* Cu$_{2}$AuPd$_{5}$ in I4/mmm, Cd at the Cu position (CdCu), 12.5% Cd: r²SCAN lattice parameter along the a axis 5.484 Å, cell length c 7.813 Å, mean dopant–neighbour distance over the 12 closest atoms 2.797 Å, relative change in mean atomic volume 1.484 %
* Sn$_{5}$Ge$_{4}$Si$_{3}$ in P3m1, Mn at the Si position (MnSi) (next to 3 Ge and 1 Sn), 1 in 9: r²SCAN lattice parameter along the a axis 4.227 Å, cell length c 20.96 Å, mean dopant–neighbour distance over the 4 closest atoms 2.617 Å, relative change in mean atomic volume 0.148 %